Calculated properties

## InBrF [C2/m]
PET-OMat-S+D3(BJ) (machine-learned potential) results
cell volume per atom: 25.8 Å³ per atom

## Cs3PSeS2 [Cm], Cm order with 67% unlike pairs
PBEsol results
cell volume per atom: 34.1 Å³ per atom

## MnFeZrGe2 [I-4m2]
PBEsol results
cell volume per atom: 14.8 Å³ per atom

## ZnAl3AsTe4 [P1]
PET-OMAD-S (machine-learned potential) results
cell volume per atom: 28.2 Å³ per atom